rev-vdW-DF2 gives the reaction Ir(acac)(CO)2* + O* → Ir(acac)(CO)* + CO2* on Ir(111) precovered with 7.4 O per nm² (1.61 nm² cell, acac: acetylacetonate) (remark: the barrier may be too low, as DFT didn't follow the whole path) a breaking Ir-C bond distance at the TS of 3.05 angstrom, a C-O separation at the saddle point for the nascent bond of 1.90 angstrom, an imaginary frequency of the transition state (magnitude, rigid slab) of 386 cm-1, a net QTAIM charge on the adsorbate in the transition state of -0.32 e and a ZPE correction to the forward barrier of -0.05 eV.